First-principles data

Formula & System & Theory & Remark & Ground-state IAO charge of C [e] \\
\hline
4H-SiC substrate with its polar faces covered by nitrided SiO$_{2}$ & C atom (bonded to 1 H at 1.11 Å and 3 Si at 1.84 to 1.88 Å; bonded to the added H; 1.1 Å into the 4H-SiC from the interface at the C face (000-1) of 4H-SiC) at interstitial H (charge -1; 2.1 Å into the 4H-SiC from the interface at the C face (000-1) of 4H-SiC) in a stack & HSE06 hybrid DFT & one small model of the interface & -1.07 \\